Calculated properties

1. shorted capacitor of tetragonal (P4mm) PbTiO3 (001) on SrO-ended SrRuO3(001) and under Ir(001), 17 cation planes, TiO2-terminated, cubic perovskite SrRuO3 and fcc Ir electrodes strained to the film, abrupt single-domain model, P down, planes numbered from the top interface: r2SCAN+rVV10 (remark: not checked against measurements) g(EF) for cation layer 7 0.00012 per eV per cation, g(EF) for cation layer 8 0.00011 per eV per cation, g(EF) for cation layer 9 0.0054 per eV per cation, g(EF) for cation layer 10 0.00076 per eV per cation, g(EF) for cation layer 11 0.074 per eV per cation, g(EF) for cation layer 12 0.0026 per eV per cation
2. zero-bias junction of w-ZnO(0001) with V-terminated VN(111) on both sides, 8 cation planes thick, rock-salt VN strained to fit the film, single domain, planes counted from the interface that the polarization points away from: r2SCAN+rVV10 (remark: not checked against measurements; an electrode reconstructed; an interface reacted) g(EF) for cation layer 7 0.063 per eV per cation, g(EF) for cation layer 8 0.10 per eV per cation